Computed values

* ScIrO4 (space group P21/c): r2SCAN band gap pressure coefficient 0.9 meV/GPa, calculated hydrostatic deformation potential of the gap (dE_g/dlnV) -0.17 eV, logarithmic volume derivative of the magnetic moment 0.61, modulus of hydrostatic compression 192 GPa
* Tl2SrSnCl6 (space group R3): r2SCAN+rVV10 average Bader volume per Tl atom 34.3 Å³, average Bader volume per Sr atom 19.1 Å³, average Bader volume per Sn atom 23.6 Å³, average Bader volume per Cl atom 33.7 Å³
* Rb3Na2NpF9 (space group P-3m1): r2SCAN+U saturation magnetization 0.13 T
* Hf4CuGe4 (space group C2/m): r2SCAN density of states at the Fermi level 0.36 per eV per atom
* SrCoF5 (space group C2/c): r2SCAN+U shifted to the HSE06 gap refractive index along the b axis at 589 nm 1.47, nc(589 nm) 1.47, refractive index along a* (λ = 589 nm) 1.57
* CsAg2Sb (space group R-3m): r2SCAN+rVV10 first-neighbor distance r(Ag–Sb) 2.83 Å, first-neighbor distance r(Cs–Ag) 3.53 Å
* Mg2RuGa3 (space group P63/mmc): r2SCAN imaginary part of the dielectric constant due to interband transitions at 3 eV 19, imaginary part of the dielectric constant due to interband transitions at 5 eV 12
* BaSr2Ca6 (space group P-6m2): r2SCAN density of states at the Fermi level 0.73 per eV per atom
* ordered Zr0.5Ti0.5S2 (space group P-3m1): r2SCAN+rVV10 Ti quadrupolar coupling constant CQ (absolute value) 3.93 MHz, maximum titanium nuclear quadrupole resonance (NQR) frequency 0.842 MHz
* La2NiGe3 (space group Fmmm): r2SCAN maximum ρλ over the transport axes 30.8 ×10⁻¹⁶ Ω m²
* NbAs (space group Pnma): r2SCAN N_4d(EF) of Nb in states/(eV·Nb atom) 0.57, N_4s(EF) of As in states/(eV·As atom) 0.011, N_4p(EF) of As in states/(eV·As atom) 0.11
* NaPbCd2Cl8 (space group P2/m): r2SCAN+rVV10 first-neighbor distance r(Cd–Cl) 2.58 Å, first-neighbor distance r(Pb–Cl) 2.69 Å, first-neighbor distance r(Na–Cl) 2.72 Å